Simulation summary

* WIr3 on ZnSe(001): r2SCAN with HSE06 band edges (remark: this method failed its lab check) barrier height Φ<sub>Bn</sub> 1.70 eV, barrier height Φ<sub>Bp</sub> 0.59 eV